At the r2SCAN+D3(BJ) level, Hf2Zr2Se7Te (No. 8) (at 3 gigapascals) shows a volume per atom of 24.2 Å³ per atom.